DFT results

At the DFT-r2SCAN level, diffusion of fluorine in bulk molybdenum (remark: this method missed its lab check) shows an energy of the substitutional F above the most stable state of F there of 0.00 eV and an energy of the interstitial F above the most stable state of F there of 0.35 eV.
According to DFT-HSE06, a Si vacancy near the interface of pseudomorphic Ge on Si(001) (7.5 Å into the Si from interface 1, at a site bonded to 4 Si) (remark: one site in one model; one charge is only metastable; this method missed its lab check; includes rebonding) has a vertical level above valence band of Ge (charge -1 to -2) of 0.27 eV, a relaxation energy after the vertical transition (charge -1 to -2) of 0.38 eV, a vertical level above valence band of Ge (charge -2 to -1) of -0.28 eV, a relaxation energy after the vertical transition (charge -2 to -1) of 0.17 eV and a mass-weighted displacement ΔQ between the charge states (-1/-2) of 9.8 amu^½ Å.
According to DD-PBE0 on HSE06 geometries, N on O's site next to Ti on In's site in bixbyite In2O3 (Ia-3) (charge +3, spin 1/2, on the In site with 6 O at a mean 2.19 Å, about C1 symmetry, nucleus: In with 5 O at 2.10 to 2.16 Å, 3.53 Å from the atom with the most spin) has a quadrupole coupling eQVzz/h of ¹¹⁵In of 240 MHz and a net spin on the atom (in its Voronoi cell) of 0.004 electrons.
At the DFT-r2SCAN level, an O vacancy (charge +1; the missing O was bonded to 4 Ga; nearest metals Ga at 1.8 Å, Ga at 2.0 Å, Ga at 2.2 Å, Ga at 2.4 Å and Ga at 3.0 Å) in amorphous oxide of Ga and Zn in the atomic ratio 5:1 (remark: not checked against measurements; a learned potential made the glass; this form is never the stable one in HSE06) shows a standard deviation of the whole ESR pattern from In, Ga and H hyperfine splittings of 126.8 mT, a standard deviation of the whole ESR pattern from In, Ga and H hyperfine splittings (without the nucleus that adds most) of 8.6 mT and a participation ratio of the spin (as a share of a cell of about 170 atoms) of 0.026.
According to DFT-HSE06, a trivalent carbon defect bonded to three silicon atoms near the interface of SiO<sub>2</sub> on the polar faces of 4H-SiC (0.8 Å into the 4H-SiC from interface 2, the C face, (000-1), of 4H-SiC against SiO2, total charge +1, reaction: among the atoms of C-H + H on an anion, a step that breaks O-H and forms C-H) (remark: one path at one site in one model; a more direct path may be much lower; this method missed its lab check) has a reverse barrier of 0.48 eV.
At the rev-vdW-DF2 level, CH2CH2I adsorbed on Ru(0001) precovered with 2.0 CH2CHCHCH2 per nm² (1.02 nm² cell) (remark: an adsorbed state may be short-lived) shows a net Bader charge on the adsorbate of -0.26 e, a work function change on adsorption of -0.27 eV and a highest harmonic wavenumber of the adsorbate of 3010 cm-1.
According to DFT-r2SCAN, Cu at the coincidence interface of Mo(110) with N-terminated wurtzite AlN(000-1) (one solute atom per 0.84 nm², matched at 6:5 surface cells, rotated by 19.5°, AlN strained by 1.4% and -0.6%) (remark: not checked against measurements; an idealized interface, with no sites tried inside the AlN; includes a transfer of charge that parted faces wouldn't have) has a free-surface segregation energy from a substitutional site in bulk Mo (negative if bound) (solute on the AlN fracture surface) of -1.29 eV.
According to r2SCAN+rVV10, the ligand transfer F* + Al(NMe2)3 → NMe2* + AlF(NMe2)2, which hands NMe2 to a top Li atom (originally bonded to 5 F) on LiF(100) (1.18 nm² cell) (remark: a surface atom is also pulled from its site; the product has a lower form) has a zero-point correction to the reaction energy (from the separated reactants to the separated products) of 0.03 eV.
At the HISS level, an As vacancy with 2 added H near the interface of Al<sub>2</sub>O<sub>3</sub> on Ga-terminated GaAs(001) (1.7 Å below interface 1 on the GaAs side, top Al<sub>2</sub>O<sub>3</sub>/cation-terminated GaAs(001) interface) (remark: one site in one model; shallow levels aren't counted; includes a wider rearrangement of the stack) shows a stable charge with the Fermi level at the VBM of GaAs of 1 e and a stable charge with the Fermi level at the CBM of GaAs of -1 e.
According to ωB97M-V//ωB97X-D3(BJ), gaseous MgCp(SiMe3) (name: (cyclopentadienyl)(trimethylsilyl)magnesium) (remark: not checked against measurements; the ion is at best metastable) has an adiabatic electron affinity of -0.07 eV and an anion vertical detachment energy of 0.44 eV.
According to r2SCAN+rVV10, a gain peak (mostly the antisymmetric deformation of CH3 bonded to Si) in the infrared difference spectrum (after less before, reacting groups only, field normal to the surface, 20 cm-1 line width) of the step O-H* + SiMe3(NMe2) → O-SiMe3* + HNMe2 on GaAs(110) with 1 ML OH atop surface Ga and 1 ML H atop surface As (one per site) (1.4 nm² per periodic cell) (remark: the product may have lower forms) has a harmonic wavenumber of 1462 cm-1.
According to rev-vdW-DF2, an ordered monolayer of the carboxylic acid C8H8O2 (R-COOH → RCOO* + H*, R = benzyl, H* on a surface anion) on clean rutile TiO<sub>2</sub>(110) slab (remark: not checked against measurements; sensitive to the slab's thickness; a small difference, which magnifies errors) has a reaction energy per added molecule (on going from 2.61 to 3.49 per nm², negative if favourable) of -1.5 eV.
According to r2SCAN on HSE06 geometries, Zr<sub>Hf</sub>-V<sub>O</sub> in HfO<sub>2</sub> (#29) (charge -1, spin 1/2, on the O site with 4 Hf at a mean 2.18 Å, about C1 symmetry, nucleus: Hf with 6 O at 2.08 to 2.20 Å, 3.33 Å from the atom with the most spin) (remark: hardly checked against measurements for such a metal; the electron may be partly the host's own; the orbital term is left out, and may be large; the isotropic part lacks core polarization) has an isotropic ¹⁷⁷Hf hyperfine coupling a of -26.3 MHz and an axial ¹⁷⁷Hf hyperfine coupling b (A∥ = a + 2b) of 3.35 MHz.
According to DFT-r2SCAN, Al<sub>Sc</sub>-Zr<sub>Sc</sub> in cubic Sc<sub>2</sub>O<sub>3</sub> (net charge -1, on 6-fold Sc (Sc–O distance 2.12 Å) and 6-fold Sc (Sc–O distances 2.08 to 2.16 Å) sites) (remark: such values missed their lab check) has an initial-state O 1s binding-energy shift from the perfect crystal (one atom 3.3 Å from the defect's centre, the lower in value of 2 sorts there) of -0.31 eV, an initial-state O 1s binding-energy shift from the perfect crystal (one atom 3.3 Å from the defect's centre, the higher in value of 2 sorts there) of -0.24 eV, an initial-state O 1s binding-energy shift from the perfect crystal (one atom 3.7 Å from the defect's centre) of -0.14 eV, an initial-state O 1s binding-energy shift from the perfect crystal (one atom 4.2 Å from the defect's centre) of -0.40 eV and an initial-state O 1s binding-energy shift from the perfect crystal (one atom 4.7 Å from the defect's centre) of -0.40 eV.
According to RPBE, W_4 cluster on the clean NiAl(110) surface (minimum-energy configuration found, non-reacted with the surface) (remark: the same calculation in r2SCAN+rVV10 missed its lab check) has a binding energy per atom against isolated adatoms (positive if bound) of 1.81 eV, an energy to detach one atom as an isolated adatom of 2.62 eV, an energy per atom relative to the bulk metal of 2.12 eV, a binding energy per atom against free atoms (positive if bound) of 5.54 eV and an energy to split into adsorbed clusters of 2 and 2 atoms of 3.65 eV.
At the DFT (LDA) level, Zn-substituted SrZrO<sub>3</sub> perovskite (1 Zn replacing Zr, 1 O vacancy, 8-f.u. cell) (lowest-energy configuration found, zero stress, space group P1, pseudocubic axes with a ≤ b ≤ c) (remark: the same calculation in r2SCAN+rVV10 missed its lab check) shows a soft-mode frequency along a of 215 cm-1, a soft-mode frequency along b of 219 cm-1, a soft-mode frequency along c of 215 cm-1, a soft-mode share of the ionic permittivity along a of 0.05, a soft-mode share of the ionic permittivity along b of 0.21 and a soft-mode share of the ionic permittivity along c of 0.10.
According to HSE06 ΔSCF on r2SCAN+rVV10 geometries, an F atom (bonded to 2 Zr of the surface) of reacted ClF3 (split into ClF (on O and Zr) and 2 × F (on Zr)) on bare monoclinic-phase ZrO<sub>2</sub> (-111) substrate (0.75 nm⁻² coverage) (remark: not checked against measurements; other products may be lower) has a core-level F 1s binding-energy shift (relative to F bonded to Cl in gaseous ClF3, a mean over 3 such atoms) of -3.52 eV.
According to r2SCAN+rVV10, reconstructed hydroxylated hexagonal La<sub>2</sub>O<sub>3</sub>(0001) (OH-terminated) with 5.0 OH/nm² replaced by Br (1.20 nm² slab cell) (remark: a rebuilt layer, which a real surface needn't reach) has a number of broken back bonds in the cell of 2.
At the r2SCAN+rVV10 level, the band of the bend of OH bonded to Si (mixed with the Si-O stretch of OH bonded to Si; motion of the slab's own bonds; the 3rd highest in wavenumber of 3 such; 2 modes per cell) at the reacting site before the step O-H* + SiMe3(OMe) → O-SiMe2(OMe)* + CH4 on amorphous SiO<sub>2</sub> with a surface OH density of 4.1 nm⁻² (1.5 nm² per periodic cell) (remark: such values missed their lab check in r2SCAN+rVV10; one small patch, and a learned potential made the glass) shows a harmonic wavenumber of the band's lowest mode of 848 cm-1, a harmonic wavenumber of the band's highest mode of 878 cm-1, a harmonic wavenumber (as seen by a field normal to the surface) of 854 cm-1 and a harmonic wavenumber (as seen by a field parallel to the surface) of 864 cm-1.
At the r2SCAN-D4//ωB97X-D3(BJ) level, the gas-phase ion-pair formation e⁻ + SiF3(iPr-amd) → SiF3⁻ + iPr-amd⁺ (rearranged) + e⁻ (iPr-amd: N,N'-diisopropylacetamidinato) (remark: not checked against measurements) shows a thermochemical threshold energy at 0 K of 8.00 eV.
At the LAK on r2SCAN geometries level, ZnO (hexagonal, P63mc) with 2.78% P occupancy on the Zn site (1.2×10²¹ cm⁻³) (neutral dopants repeated periodically, r2SCAN lattice constants of the undoped host, site symmetry m (C<sub>s</sub>), SOC neglected) (remark: not checked against measurements; another form is close in energy, and other methods may prefer it) shows a dopant scattering potential for electrons (rms matrix element times cell volume, between states 0.60 Å⁻¹ apart and 1.05 eV from the band edge) of 140 eV Å³.
According to DFT-HSE06, an N dangling bond bonded to two Si and one Ga, close to the interface of Si<sub>3</sub>N<sub>4</sub> on polar Al<sub>0.25</sub>Ga<sub>0.75</sub>N faces (1.1 Å into the amorphous Si3N4 from interface 1, the metal face, (0001), of Al0.25Ga0.75N against Si3N4, total charge +1, reaction: N-H + H on an anion → bare N + H2) (remark: one path at one site in one model; the H2 is bound to the site; not checked against measurements) has an energy of the initial state relative to the neutral dangling bond alone, H2 in the gas and a hole at the valence edge of Al0.25Ga0.75N of -3.67 eV.
According to optB86b-vdW on r2SCAN geometries, the Fe<sub>Si</sub> defect in TiSi<sub>2</sub> (#63) (most stable of the symmetry-inequivalent sites) (remark: not checked against measurements) has a solution energy (against bulk Fe and bulk Si) of 0.63 eV.
According to DD-PBE0 on HSE06 geometries, Mg<sub>Hf</sub>-Y<sub>Hf</sub> in HfZrO<sub>4</sub> (#7) (polar orthorhombic phase, Hf and Zr in alternate (001) planes, charge 0, spin 1/2, about C1 symmetry, nucleus: Zr with 7 O at 2.05 to 2.27 Å, 2.09 Å from the atom with the most spin) (remark: a lower, rearranged state exists) has a quadrupole coupling eQVzz/h of ⁹¹Zr of 25.4 MHz and a net spin on the atom (in its Voronoi cell) of -0.015 electrons.